When a single Ru adatom at an A step (with a square microfacet), with Sn in every third site of its edge, of Ru(0001) is calculated with transition-state theory on RPBE with PBEsol's prefactor (remark: the same calculation in r2SCAN+rVV10 missed its lab check on barriers; the adatom is metastable, as it's lower once it enters or rearranges the surface; functionals disagree on its spin; the added element's arrangement is assumed; the prefactor is assumed, and may be tenfold off), the rate per path of descending the step by exchange (25 °C) is 71000 s⁻¹, the rate per path of descending the step by exchange (100 °C) is 2.5e+06 s⁻¹, the rate per path of descending the step by exchange (250 °C) is 1.4e+08 s⁻¹ and the rate per path of descending the step by exchange (400 °C) is 1.3e+09 s⁻¹.

When Fe/Pd(111) (single adatom, B step, triangular microfacet) is calculated with transition-state theory on RPBE with PBEsol's prefactor (remark: the same calculation in r2SCAN+rVV10 missed its lab check on barriers; the adatom is metastable, as it's lower once it enters or rearranges the surface; the slab's magnetism may be an artefact; the prefactor is assumed, and may be tenfold off; only a scale, as the barrier is under 3 kT), the rate per path of descending the step by exchange (25 °C) is 2.2e+11 s⁻¹, the rate per path of descending the step by exchange (100 °C) is 3.8e+11 s⁻¹, the rate per path of descending the step by exchange (250 °C) is 7e+11 s⁻¹ and the rate per path of descending the step by exchange (400 °C) is 9.7e+11 s⁻¹.